DFT results

| Formula | Symmetry | Functional | Interband ε$_2$ at 0.5 eV | Interband ε$_2$ at 0.75 eV | Interband ε$_2$ at 1 eV | Interband ε$_2$ at 1.25 eV | Interband ε$_2$ at 1.5 eV | Interband ε$_2$ at 2 eV |
|---|---|---|---|---|---|---|---|---|
| ZrMoMn4 | F-43m | r2SCAN meta-GGA | 63 | 49 | 39 | 40 | 31 | 25 |